Calculated properties

HSE run on Ag₂SeTe₃Y₂ [Cm, monoclinic] (remark: doubtful: it includes the strain energy of another functional's geometry) finished: E_mix (ref. YAgSe₂ and YAgTe₂, both P4̄21m) = 6.821 meV atom⁻¹